Computed values

Within r2SCAN+rVV10, FC6H4NH2 adsorbed on clean (110) surface of tungsten (slab cell with a surface area of 1.13 nm²) is found to have a d<sub>min</sub>(C_molecule–W_surface) of 2.15 Å, a d<sub>min</sub>(N_molecule–W_surface) of 2.28 Å, a maximum C-C bond elongation in the molecule upon adsorption of 7 % and a net QTAIM (Bader) charge of the adsorbed species of -1.30 e.